Simulation summary

Calculations on Ca5B3O9F [#8] (pressurized to 6 GPa) with HSE06 yield a computed Eg (direct) of 6.383 eV.

With HSE06, we obtain for TiSi2C3 [Pmm2] an E_form of -0.18 eV/atom.

With HSE06, we obtain for ZnRuYSi2 [#119] a computed energy gap of 0.00 eV.

With EAM (force field), we obtain for CuAgTi2 [#99] (remark: doubtful: it relaxed to a cell whose proportions differ from the given one's by over 8%) a B0 of 97 GPa.

With r2SCAN, we obtain for Al4Co3Ru [#123] a cell parameter a of 2.872 angstrom, a c-axis length of 11.46 angstrom, a crystal density of 6.777 g/cm3 and an average distance from each atom to its closest neighbor of 2.474 angstrom.

Calculations on AgGeP [#160] (lattice fixed to that of AgSiP) with HSE06 yield a computed energy gap of 1.02 eV.

With AM05, we obtain for Ba2N2H [#15] a computed energy gap of 0.00 eV.

With HSE06, we obtain for SrNiSi2 [C2/m] a computed energy gap of 0.00 eV.

With rev-vdW-DF2, we obtain for ZrTi2C [#12] an E_form of -0.51 eV/atom.

Calculations on ZnBeTe2 [#31] (-1.2% [001] uniaxial strain) with PBEsol yield a low-frequency dielectric constant of 10.0.

With r2SCAN, we obtain for Ba2Br5 [#72] an E_form of -2.26 eV/atom.

With Stillinger-Weber (force field), we obtain for Zn4SSe2Te [I-42m] (-3% uniaxial strain along [001]) a mean atomic volume of 23.3 Å^3/atom.